{"compound": "chalcopyrite silver gallium diselenide", "system": "300 K", "method": "r2SCAN+rVV10", "lattice thermal conductivity κL of an individual 100 nm crystallite along the a axis [W m⁻¹ K⁻¹]": 0.63, "lattice thermal conductivity κL of an individual 100 nm crystallite along the b axis [W m⁻¹ K⁻¹]": 0.63, "lattice thermal conductivity κL of an individual 100 nm crystallite along the c axis [W m⁻¹ K⁻¹]": 0.59}
{"compound": "Heusler SmAg2In", "method": "DFT (r2SCAN)", "average linear thermal expansion coefficient at 1000 K [ppm/K]": 18.0}